Simulation summary

Nb$_{2}$PtAu (P4/mmm, No. 123), on the lattice of Nb2PtNi by r²SCAN → average nearest-neighbor distance 2.752 angstrom, mean Au-site bond distance (CN = 12) 2.779 angstrom
Au$_{5}$Ni (P4/mmm, No. 123), on the lattice of Pt5Ni by GGA-PBEsol → average nearest-neighbor distance 2.645 angstrom, mean Au-site bond distance (CN = 12) 2.749 angstrom